Computed values

Task: estimate the DFT (PBEsol) result for GeO<sub>8</sub>Si<sub>2</sub>Sn in Cmm2.
Answer: lowest ω<sub>opt</sub>(Γ) (< 0 if imaginary) 164.7 cm^-1, average electronic part of the relative permittivity 3.992 and directionally averaged long-wavelength refractive index 1.998